WC predicts that Y2CoRh2Ge in C2/m (remark: doubtful: it includes the strain energy of another functional's geometry) has an energy of mixing from Y2Rh3Ge and Y2Co3Ge in the R-3m structure of -0.875 meV/atom.